Calculated properties

[HSE] ferroelectric orthorhombic hafnium oxide, nitrogen replacing oxygen adjacent to aluminum replacing hafnium, charge +3, spin 1/2, on the O site with 3 Hf at a mean 2.10 Å, about C1 symmetry, nucleus: N with 2 O at 1.32 to 1.35 Å and 1 Al at 1.95 Å, part of the defect and with the most spin (remark: the electron may be partly the host's own): integrated p spin density inside the atomic PAW sphere = 0.415 electrons